Calculated properties

compound & symmetry & case & theory & remark & ΔH_f [eV/atom] \\
\hline
O8SrTiV2 & P-3m1 & P-3 before relaxation & r2SCAN & - & -2.98 \\
AsCoLa & I41md & - & LDA & doubtful: it includes the strain energy of another functional's geometry & -0.86 \\